Computed values

Within PET-OMat-S (machine-learned potential), trigonal PdNi6Au2In3 (P3m1, #156) is found to have a formation energy per atom of 0.0 eV/atom.

Within DFT-r2SCAN, orthorhombic Zr6FeCd5 (Immm, #71) is found to have a formation energy per atom of -0.1 eV/atom.

Within SevenNet-l3i5 (machine-learned potential), Al2Sn2O7 (C2/c) is found to have a formation energy per atom of -2.1 eV/atom.

HfWTi2Si4 (Pmm2) was studied in optB88-vdW (remark: doubtful: it includes the strain energy of another functional's geometry), where its formation energy per atom equals -0.2 eV/atom.

monoclinic ZnPtAg3 (Cm, #8) was studied in DFT-PBEsol, where its formation energy per atom equals -0.1 eV/atom.

hexagonal NbPd3Ge2 (P63/mmc, #194) was studied in DFT-PBEsol, where its formation energy per atom equals -0.4 eV/atom.

rhombohedral Ag2Cu3 (R-3m, #166) was studied in DFT-PBEsol, where its formation energy per atom equals 0.1 eV/atom.

Within optB88-vdW, tetragonal V5W3Pd4 (I4mm, #107) (I4mm-ordered, unlike-pair fraction 67%) (remark: doubtful: it includes the strain energy of another functional's geometry) is found to have a formation energy per atom of -0.1 eV/atom.

Ni3Cu2 (R-3m) was studied in DFT-PBEsol, where its formation energy per atom equals 0.0 eV/atom.

orthorhombic Ti3Mg5 (Pmmm, #47) was studied in PET-OMat-S (machine-learned potential), where its formation energy per atom equals 0.2 eV/atom.

Within DFT-PBEsol, V2Fe (P-3m1) is found to have a formation energy per atom of -0.1 eV/atom.

monoclinic K2Al2S3Te (C2, #5) was studied in DFT-HSE06, where its formation energy per atom equals -1.2 eV/atom.